r2SCAN on HSE06 geometries gives a Si-for-Al substitution complexed with a Ge-for-Al substitution (SiAl–GeAl) in 2H-aluminium nitride (charge -1, spin 1/2, about Cs symmetry, nucleus: N with 1 Si at 1.68 Å and 2 Al at 1.84 Å, 2.62 Å from the atom with the most spin) (remark: this charge is never the stable one; in a test radical the isotropic part was over 25% off the all-electron value) a ¹⁴N isotropic hyperfine coupling constant of 34.5 MHz and a ¹⁴N anisotropic hyperfine constant b (A∥ = a + 2b) of 3.62 MHz.

PBEsol on HSE06 geometries gives a N vacancy defect complexed with a Be-for-B substitution (VN–BeB) in h-boron nitride in P6_3/mmc, hexagonal (at the measured lattice, charge +1, spin 1/2, about Cs symmetry, nucleus: N with 3 B at 1.38 to 1.48 Å, 1.38 Å from the atom with the most spin, mean of 2 alike, the higher in isotropic coupling's size of 2 such) (remark: this charge is never the stable one) a ¹⁴N isotropic hyperfine coupling constant of 5.63 MHz, a ¹⁴N anisotropic hyperfine constant b (A∥ = a + 2b) of 2.22 MHz and a N↑ − N↓ in the atom's Voronoi cell of 0.027 electrons.